Calculated properties

atomic Si on Si-precovered Mo(110) (10.7 Si/nm²), periodic surface cell of 1.12 square nanometres by RPBE//rev-vdW-DF2 (remark: the same calculation in rev-vdW-DF2 missed its lab check on clean surfaces; an adsorbed state may be short-lived) => formation energy with SiH4(g) and H2(g) as reference states -0.50 eV, adsorption energy penalty vs. the clean surface (positive = weaker binding) 0.39 eV